PBEsol gives lead hafnate (PbHfO3) in Cm (remark: doubtful) a formation energy of -2.57 eV/atom.
PBEsol gives Nb6CN5 in P-31m a formation energy of -1.21 eV/atom.
r2SCAN gives LaYS2 in P4/mmm a formation energy of -2.33 eV/atom.
vdW-DF3-opt1 predicts that BeZn5S3Te3 in P3m1 has a formation energy of -0.59 eV/atom.
PET-OMat-S (machine-learned potential) predicts that SrCaPdGa in Amm2 has a formation energy of -0.57 eV/atom.
SevenNet-0 (machine-learned potential) predicts that ordered Mg0.25Cd0.25Zn0.5Se in P-42m has a formation energy of -0.82 eV/atom.
rVV10 gives Ti2SSe3 in P-1 a formation energy of -1.16 eV/atom.
MS-B86bl predicts that Ba2CaTa2O8 in R-3m has a formation energy of -2.84 eV/atom.
HSE06 gives AgRhCo4Al6 in I4/mmm a formation energy of -0.49 eV/atom.
vdW-DF3-opt2 predicts that ordered AuGaTe1.5Se0.5 in C2 has a formation energy of -0.17 eV/atom.
r2SCAN+SOC predicts that BaCaHgSb2 in Cmc2_1 has a formation energy of -1.02 eV/atom.
r2SCAN+rVV10 gives AgZn2AlO4 in I-42m a formation energy of -1.85 eV/atom.
r2SCAN+D3(BJ)-ATM gives ordered AlTe0.25S0.75 in Cm a formation energy of -0.85 eV/atom.
optPBE-vdW predicts that TiNb3S5Se3 in P3m1 has a formation energy of -1.13 eV/atom.
r2SCAN+D3(BJ)-ATM gives CaAlNO in Pmc2_1 a formation energy of -2.26 eV/atom.
PBEsol predicts that HgPb3Se4 in P-43m has a formation energy of -0.22 eV/atom.